At the GGA-PBE level, B4 MgSe shows a cell volume per atom of 27 Å³/atom.

At the r²SCAN+rVV10 level, trigonal Al2 B3 Ga1 N6 (P3m1) shows a cell volume per atom of 8 Å³/atom.

At the EAM (force field) level, monoclinic Co1 Pt1 Ti2 Zr2 (C2/m) (+2% (100) biaxial strain) shows a cell volume per atom of 18 Å³/atom.

According to r²SCAN, rhombohedral ordered Ta0.625Nb0.375C (R-3m) has a cell volume per atom of 11 Å³/atom.

According to r²SCAN, orthorhombic Nb1 O6 Pb2 Sc1 (Amm2) has a cell volume per atom of 14 Å³/atom.

At the GGA-PBEsol level, monoclinic ordered Ge0.75Si0.25 (Cm) shows a cell volume per atom of 22 Å³/atom.

According to r²SCAN, orthorhombic ordered In0.75Ga0.25Te0.875S0.125 (Amm2) has a cell volume per atom of 31 Å³/atom.

At the r²SCAN level, monoclinic ordered In0.625Al0.375N (C2/m) (58% unlike-species pairs, C2/m ordering) shows a cell volume per atom of 12 Å³/atom.

At the GGA-PBE level, hexagonal Cu1 Pt1 (P-6m2) shows a cell volume per atom of 14 Å³/atom.

At the GGA-PBE level, tetragonal Ca1 O6 Pb1 Sn2 (P4/mmm) (under an applied pressure of 8 GPa) shows a cell volume per atom of 13 Å³/atom.

At the MACE-MPA-0 (machine-learned potential) level, rhombohedral ordered HgTe0.5S0.5 (R-3m) shows a cell volume per atom of 26 Å³/atom.

According to r²SCAN+D3(BJ), W4S5Se3 (Pm) has a cell volume per atom of 19 Å³/atom.